hexagonal wurtzite Al₀.₇₅Y₀.₂₅N(0001) slab between the Ta-terminated (111) surfaces of two TaN electrodes shorted together, 8 cation planes in the film, cation-ordered with zigzag chains of the minority species, lattice mismatch taken up by straining the rock-salt TaN, sharp-interface monodomain model by PBEsol on r2SCAN+rVV10 geometries (remark: the same calculation in r2SCAN+rVV10 missed its lab check; the electrode is strained by up to 7.8%; an electrode reconstructed; includes any change in the interface's bonding) -> electron barrier change ΔΦ_n upon polarization switching (away from the electrode minus toward it) -0.37 eV
wurtzite ZnO alloyed with Be at 25% of the cation sites, (0001) film, in-plane biaxial strain -3%, a single quasi-random Zn₃₆Be₁₂O₄₈ configuration by PBEsol (remark: not checked against measurements) -> √(C_33^D/ρ) 6.90 km/s